DFT results

Nb$_3$Pt$_4$ [I4/mmm] by PBEsol → formation energy -0.60 eV/atom
CaSnSeO$_6$ [P312] by RPA@r2SCAN → formation energy -1.74 eV/atom
Ge$_5$C [Fmmm] by PET-OMAD-S (machine-learned potential) → formation energy 0.55 eV/atom
Hg5STe4 [Imm2] by r2SCAN → formation energy -0.18 eV/atom
Sc4SSeTe4 [R3m] by r2SCAN+rVV10 → formation energy -1.58 eV/atom
CoAg$_7$ [I4/mmm] by MACE-MPA-0 (machine-learned potential) → formation energy 0.18 eV/atom
LaCu$_2$Ga$_2$ [P4/nmm] by HSE06 → formation energy -0.48 eV/atom
NdSBr [P4/nmm] by PBEsol → formation energy -1.89 eV/atom
MgInSnBi [P4mm] by TM → formation energy -0.09 eV/atom
Mn$_7$In$_2$O$_6$ [C2/m] by optPBE-vdW (remark: doubtful: it includes the strain energy of another functional's geometry) → formation energy -1.10 eV/atom
Ba$_2$MnO$_3$ [P$\bar{3}$m1] by rMS-RPBEl (remark: doubtful: it includes the strain energy of another functional's geometry) → formation energy -1.91 eV/atom
Ti$_3$Sb [Cmcm] by PET-OMat-S (machine-learned potential) → formation energy -0.36 eV/atom
W$_4$V$_3$ [R$\bar{3}$m] by SevenNet-0 (machine-learned potential) → formation energy -0.19 eV/atom
MgCrBr$_6$ [R$\bar{3}$] by PBEsol → formation energy -0.99 eV/atom
Ag$_7$In [Fm$\bar{3}$m] by r2SCAN+rVV10 → formation energy -0.03 eV/atom
Ta$_3$WAs$_4$ [Cm] by LDA (remark: doubtful: it includes the strain energy of another functional's geometry) → formation energy -0.37 eV/atom